First-principles data

Within DFT-r2SCAN, Ga8P4As3Sb (space group P3m1, #156) (fixed In8P4As3Sb cell) (remark: without LO-TO splitting) is found to have a highest optical phonon frequency at Γ of 290 cm⁻¹. TaHf3C4 (space group Cmmm, #65) was studied in DFT-HSE06 (remark: without LO-TO splitting), where its highest optical phonon frequency at Γ equals 743 cm⁻¹.